First-principles data

crystal  symmetry  case  functional  remark  result
hydroxylated β-Ga2O3(010) surface with 5.8 terminal and 5.8 bridging OH groups per nm²  -  surface O atom (bonded to H and Ga, and to Al of the adsorbate; 0.2 Å below the adsorbate-free surface's top heavy atom; one of 2 alike) beside the adsorbed product of the step O-H* + AlMe2(OiPr) → O-AlMe(OiPr)* + CH4, at a coverage of 0.73/nm²  r²SCAN ΔSCF on r²SCAN+rVV10 geometries  its lab check passed, but had no case like this; the product may have lower forms  O 1s core-level binding energy (CLBE, from the surface's pre-adsorption vacuum level, aligned to one measured peak) 537.14 eV; binding energy offset of the oxygen 1s photoemission peak from the substrate's own peak 1.41 eV; ΔBE_initial(O 1s) vs. substrate peak 0.34 eV; relaxation contribution to the O 1s chemical shift with respect to the substrate peak 1.07 eV
the reaction Al(CH3)* → Al* + CH3* on Al/Rh-terminated RhAl(110) precovered with 4.0 Cl per nm²  -  1.01 nm² cell  rev-vdW-DF2  the barrier may be too high, as the path starts above the reactants' lowest state  Al–C distance in the transition state, breaking bond 2.85 angstrom; abs(ν_imag) at the TS, rigid slab 70 cm-1; total net Bader charge of the adsorbed species in the TS geometry 0.44 e; ΔZPE‡ (forward) -0.03 eV
amorphous Ga-Zn oxide (Ga:Zn = 1:1)  -  Ga atom (with a share of the trapped electrons; neighbours O at 1.88, 1.90 and 1.91 Å; nearest metal Ga at 2.41 Å; 4.21 Å from the defect) at interstitial H (charge -1; as a hydroxyl; nearest metals Zn at 2.2 Å, Zn at 2.5 Å, Ga at 2.7 Å, Ga at 2.8 Å and Ga at 3.0 Å)  LAK ΔSCF on r²SCAN geometries  not checked against measurements; a learned potential made the glass; metals trap two of the electrons; without the cell's charged background, about 0.2 eV higher per unit of positive charge  Ga 2p XPS binding energy shift vs. the mean over Ga atoms in the defect-free film -0.82 eV
bare Al(111)  -  band of the symmetric Al-Si stretch of Si bonded to three Al and two C (mixed with the motion of the slab's own bonds; one mode per cell) at the reacting site after the step SiMe3* → SiMe2* + Me* (earlier: SiMe3(NMe2) dissociates at its bond to NMe2), 1.1 nm² cell  r²SCAN+rVV10  the product may have lower forms  average length of the bonds undergoing the stretching vibration 2.670 angstrom; Cartesian IFC between the bonded atoms in the bond direction 2.1 eV/Å²; share of the assigned vibration in the band 19 %
IrSi (iridium monosilicide)  Pnma, #62  Mn impurity, element-rich limits at μi = μi(pure element) or where a vacancy formation energy reaches zero, other compounds neglected  RPBE on r²SCAN geometries  not checked against measurements  equilibrium activation energy for diffusion by the interstitial mechanism, relative to its most stable site (Ir-rich limit) 2.53 eV; equilibrium activation energy for diffusion by the interstitial mechanism, relative to its most stable site (Si-rich limit) 3.86 eV
alpha-aluminum oxide  R-3c, #167  Se_O defect, q = +4, Se relaxed off-site to a vacancy–interstitial-like geometry, no electron–phonon scattering, isotropic average  r²SCAN + T-matrix and Boltzmann transport  this method missed its lab check on dopants that give free carriers; the defect's scattering is probably a little low  300 K lattice thermal conductivity at a defect density of 1E17 cm-3 39.5 W/(m·K); 300 K lattice thermal conductivity at a defect density of 1E18 cm-3 39.1 W/(m·K); κL at 300 K with 1 × 10¹⁹ defects/cm³ 35.7 W/(m·K); phonon thermal conductivity at 300 K and a defect density of 1 × 10²⁰ cm⁻³ 22.8 W/(m·K); lattice thermal conductivity (LTC) with 1 × 10^21 defects/cm^3 at T = 300 K 10.1 W/(m·K)
amorphous HfO2 with a surface fluorine density of 6.7 nm⁻²  -  C atom (bonded to 3 H and Al; C-Al 1.99 Å) of intact adsorbed AlMe3, at a coverage of 0.84/nm²  r²SCAN on r²SCAN+rVV10 geometries  one small patch, and a learned potential made the glass; the surface is metastable, as it has a lower form  net Bader charge of the carbon atom in the ground state -0.72 e; net Bader charge of the core-ionized carbon atom, core-hole charge included -1.37 e; increase in the adsorbate's Bader electron population with the core hole (an overestimate of the charge transfer) 0.11
Be/Si co-doped zinc-blende AlN (16.7% Be and 16.7% Si, as fractions of cation sites)  -  σ = 0, single SQS configuration, Al32Be8Si8N48  r²SCAN+rVV10  not checked against measurements  lattice parameter a 4.271 angstrom
an O vacancy near the interface of HfSiO4 on Si(001)  -  7.4 Å into the amorphous HfSiO4 from interface 2, the lower (001) face of Si against HfSiO4, at a site bonded to 1 Hf + 1 Si, Fermi level at the VBM of Si, against O2 molecules  HSE06  one site in one model; not converged with the cell's size; a lower structure may be missing; not checked against measurements  E_form(q = +2) 5.50 eV
a-InGaZnO4 obtained at a quenching rate of 270 K ps⁻¹  -  O atom (neighbours Zn at 1.93 Å (which has 3 O), Zn at 2.02 Å (4 O), In at 2.10 Å (5 O), In at 2.25 Å (6 O); 2.25 Å from the defect) at an O vacancy (charge +2; the missing O was bonded to 1 In and 3 Zn; nearest metals Zn at 1.9 Å, Zn at 2.1 Å, In at 2.6 Å, Zn at 2.9 Å and Ga at 3.3 Å)  r²SCAN with a full core hole  such values missed their lab check; a learned potential made the glass; includes a lasting rearrangement of the glass  chemical shift of the O K absorption edge onset vs. the same atom with the defect absent 0.40 eV; change in oxygen K-edge X-ray absorption centroid energy from that of the same atom without the defect 0.36 eV
O vacancy with added H near the amorphous HfO2/amorphous SiO2 interface  -  at a depth of 1.5 Å in amorphous SiO2 from interface 1  r2SCAN  one site in one model; shallow levels aren't counted; the passivant doesn't stay bonded at the defect; the defect moves or rebonds away from this site; includes a wider rearrangement of the stack; its depth differs with its charge  stable charge state at the a-HfO2 VBM 3 e; charge state of lowest formation energy at the conduction band minimum of amorphous HfO2 -1 e
the aqueous equilibrium [Rh(H2O)6]³⁺ + C2H4NO2⁻ ⇌ [Rh(C2H4NO2)(H2O)4]²⁺ + 2 H2O  -  ligand, in any protonation state: glycinate  DLPNO-CCSD(T)/CBS//B3LYP-D4 plus ωB97M-V/SMD solvation with no outer waters  the same calculation in ωB97M-V/SMD missed its lab check; the method's mean absolute error on like measurements is 9.5 log units  log10 of the complex formation constant at 25 °C 35.9
Pca2_1 ZrO2 (011) slab in vacuum (8 cation layers)  -  polarization along c, 1 Cl⁻ adsorbed on the positive surface and 1 H⁺ on the negative surface per 38 Å² cell  LDA on r²SCAN+rVV10 geometries  not checked against measurements; the bare film is only metastable  reaction energy ΔE per +/− charge pair deposited on the surfaces of the adsorbate-free slab, with HCl as reactant (negative if downhill) -3.119 eV
4H-silicon carbide  -  B_C–F_i, 4H polytype, charge +2, Cs symmetry, local vibrational mode: the 2nd highest of 2, an asymmetric Si-B-Si stretch  r2SCAN  -  harmonic vibrational frequency shift on substituting ¹⁰B for the defect's ¹¹B 37.8 cm-1
Ag (silver)  Fm-3m, #225  substitutional Cu on the Ag site at the (111) intrinsic stacking fault  PBEsol on rescaled r²SCAN geometries (VASP)  not checked against measurements  segregation energy at the site closest to the fault plane (negative = bound) 0.006 eV; E_seg at the most stable site near the fault, negative for binding 0.000 eV
Al(CH3)ClI/D0_23-ZrAl3(110) (Al-terminated)  -  -  RPBE//rev-vdW-DF2  the same calculation in rev-vdW-DF2 missed its lab check on binding energies; some starts fell apart, so it may be short-lived  free energy of adsorption with harmonic vibrational contributions at 200 °C and 10 Pa 0.23 eV; free energy of adsorption with harmonic vibrational contributions at 300 °C and 10 Pa 0.50 eV; free energy of adsorption with harmonic vibrational contributions at 400 °C and 10 Pa 0.77 eV